solid Al2(dmae)2(Me)4, molecular crystal, space group Pccn, 4 formula units per primitive cell, hypothetical packing copied from the In analogue by rev-vdW-DF2 → average length of the Al–O bonds 1.910 angstrom, average length of the Al–C bonds 1.996 angstrom, average length of the Al–N bonds 2.273 angstrom, shortest nonbonded H...H distance between molecules 2.20 angstrom, shortest intermolecular carbon–hydrogen contact distance 2.90 angstrom, shortest nonbonded C...C distance between molecules 3.74 angstrom
solid Al2(C4H7O3)2(Me)4 (C4H7O3 has SMILES COC(=O)C(C)[O-]), molecular solid in P21/c, primitive cell of 2 formula units, assumed to pack like the corresponding gallium compound by rev-vdW-DF2 → average length of the Al–O bonds 1.912 angstrom, average length of the Al–C bonds 1.983 angstrom, shortest intermolecular carbon–hydrogen contact distance 2.81 angstrom, shortest intermolecular oxygen–hydrogen contact distance 2.54 angstrom, shortest nonbonded H...H distance between molecules 2.31 angstrom, shortest intermolecular aluminum–carbon contact distance 4.30 angstrom